tetragonal MnLi2Na4Cl8 [#139], Br(Cl) (next to 2 Li and 4 Na), 1 out of 16
functional: PBE
total spin moment ms of the cell: 10 μ_B
largest on-site spin moment: 4.373 μ_B

rhombohedral Al3GaCdZnO8 [#160], neutral V(Al), periodic cell with 28 atoms
functional: PBEsol
total spin moment ms of the cell: 3 μ_B
largest on-site spin moment: 0.471 μ_B

Ga5NP4 [R3m], neutral P vacancy (site 3 of 4), 30-atom cell
functional: PBE+D3(BJ)
remark: doubtful
total spin moment ms of the cell: 0.002 μ_B
largest on-site spin moment: 0.000 μ_B

β-Zr2N2S, neutral V(S), periodic cell with 30 atoms
functional: PBEsol
remark: doubtful
total spin moment ms of the cell: 0.315 μ_B
largest on-site spin moment: 0.012 μ_B

orthorhombic Ti2PbCaO6 [#25], neutral V(O) (site 1 of 4), periodic cell with 30 atoms
functional: PBEsol
remark: doubtful
total spin moment ms of the cell: 0.256 μ_B
largest on-site spin moment: 0.050 μ_B

monoclinic InScSi2O7 [#5], Sn(In), 1 out of 4
functional: PBE
total spin moment ms of the cell: 0.999 μ_B
largest on-site spin moment: 0.389 μ_B

trigonal ScY3O6 [#156], Cl(O) (next to 4 Y), 1 out of 18
functional: LDA
total spin moment ms of the cell: 0.998 μ_B
largest on-site spin moment: 0.199 μ_B

monoclinic GeSi2N4 [#6], neutral V(Ge) (site 1 of 2), periodic cell with 28 atoms
functional: PBEsol
remark: doubtful
total spin moment ms of the cell: 3.936 μ_B

rhombohedral Ga3AlAsP3 [#160], neutral Ga(P), periodic cell with 32 atoms
functional: r2SCAN
remark: doubtful: the moment doesn't fit the electron count, so bands are partly filled on this k-mesh
total spin moment ms of the cell: 0.938 μ_B
largest on-site spin moment: 0.134 μ_B

SrB4S7 [Pmn21], As substituting for S (site 4 of 4), 3.57% As
functional: PBEsol
total spin moment ms of the cell: 1.003 μ_B
largest on-site spin moment: 0.335 μ_B

cristobalite-type boron phosphate, neutral V(P), periodic cell with 30 atoms
functional: LDA
total spin moment ms of the cell: 1 μ_B
largest on-site spin moment: 0.191 μ_B

tetragonal AlIn2Sb3 [#119], Co(Al), 1 out of 5
functional: PBE
total spin moment ms of the cell: 1.998 μ_B
largest on-site spin moment: 1.574 μ_B

FeAs2 [Pnnm], Co substituting for Fe, 1 in 8
functional: AM05+U
total spin moment ms of the cell: 9.082 μ_B
largest on-site spin moment: 1.941 μ_B

rhombohedral BiFeO3 [R3c], neutral Fe-on-Bi antisite, 30-atom cell
functional: PBE
total spin moment ms of the cell: 5 μ_B
largest on-site spin moment: 3.641 μ_B

orthorhombic TiGeSi2O8 [#71], N(O) (next to 2 Si and 1 Ti), 1 out of 24
functional: r2SCAN
total spin moment ms of the cell: 1 μ_B

trigonal AlGa3N4 [#156], neutral V(Ga) (site 3 of 3), periodic cell with 32 atoms
functional: LDA
remark: doubtful: the moment doesn't fit the electron count, so bands are partly filled on this k-mesh
total spin moment ms of the cell: 1.438 μ_B
largest on-site spin moment: 0.337 μ_B

monoclinic silicon [#12], neutral V(Si) (site 2 of 4), periodic cell with 48 atoms
functional: PBE
remark: doubtful: the moment doesn't fit the electron count, so bands are partly filled on this k-mesh
total spin moment ms of the cell: 0.750 μ_B
largest on-site spin moment: 0.172 μ_B

monoclinic Ga5As4Sb [#8], neutral V(Ga) (site 1 of 5), periodic cell with 30 atoms
functional: LDA
remark: doubtful: the moment doesn't fit the electron count, so bands are partly filled on this k-mesh
total spin moment ms of the cell: 0.556 μ_B
largest on-site spin moment: 0.066 μ_B

CdP2 [Pna21], neutral P vacancy (site 1 of 2), 24-atom cell
functional: PBEsol+D3(BJ)
remark: doubtful: the moment doesn't fit the electron count, so bands are partly filled on this k-mesh
total spin moment ms of the cell: 0.570 μ_B
largest on-site spin moment: 0.158 μ_B

ferroelectric LiTaO3 [R3c], Hf substituting for Ta, 25% Hf
functional: BLYP
total spin moment ms of the cell: 1 μ_B
largest on-site spin moment: 0.236 μ_B

trigonal Zn5MgO6 [#156], N(O) (site 3 of 6), N doping level: 16.7%
functional: PBE+D3
total spin moment ms of the cell: 0.976 μ_B
largest on-site spin moment: 0.879 μ_B

trigonal ZnMgSe2 [#156], Br(Se) (next to 1 Mg and 3 Zn), doped at 1 in 18, biaxially strained by -0.8% in the (0001) plane
functional: PBE
remark: doubtful
total spin moment ms of the cell: 0.000 μ_B
largest on-site spin moment: 0.000 μ_B

monoclinic In2Al2P3Bi [#6], Ge(Bi), 1 out of 4
functional: PBEsol
remark: doubtful
total spin moment ms of the cell: 0.175 μ_B
largest on-site spin moment: 0.014 μ_B

Li2TaNbO6 [R3], Pd substituting for Li (site 2 of 2), 1 in 8
functional: PBEsol
total spin moment ms of the cell: 1 μ_B
largest on-site spin moment: 0.654 μ_B